DFT results

DD-PBE0 on HSE06 geometries predicts that arsenic substituting for zinc in wurtzite ZnO (charge +2, spin 1/2, about C3v symmetry, nucleus: Zn with 4 O at 1.94 to 2.16 Å, 3.35 Å from the atom with the most spin, mean of 3 alike) (remark: this charge is never the stable one) has a zinc-67 nuclear quadrupole coupling constant (NQCC) of 28.6 MHz and a Voronoi spin population of the atom of 0.003 electrons.